DFT results

Cu2SiSe3 (space group Imm2, orthorhombic), (010) surface, 11.5-Å-thick slab | vdW-DF3-opt1 (remark: doubtful: it includes the strain energy of another functional's geometry) | surface energy σ: 0.40 J/m^2
YScAl2N4 (space group R3m), Sr substituting for Y, 1 in 4 | r2SCAN meta-GGA | substitutional energy: 4.12 eV
sodium technetium iodide (Na2TcI6) (space group R-3, rhombohedral), isolated sheet, 1 layer thick | DFT-LDA (remark: doubtful: it includes the strain energy of another functional's geometry) | E_f: -0.78 eV/atom
PbSnSe2, sheet | HSE06 hybrid DFT (remark: doubtful) | ionisation energy: 6.02 eV
magnesium hexafluorotitanate (space group Fm-3m, cubic), bismuth dopant on a magnesium site (BiMg), 1 in every 4 substituted | GGA-PBEsol | net magnetic moment of the simulation cell (spin only): 1 μB | largest on-site spin moment: 0.250 μB
calcium bismuth oxide (CaBi2O4) (space group Fdd2, orthorhombic), (110) surface, 8.2-Å-thick slab | BEEF-vdW | ionisation energy: 4.22 eV
Hf-Pt compound HfPt2 (space group I4/mmm, tetragonal), (110) surface, 12.1-Å-thick slab | GGA-PBEsol | vacuum work function: 4.52 eV
RbAlSe2 (space group C2/c) | TPSS | calculated band gap: 2.92 eV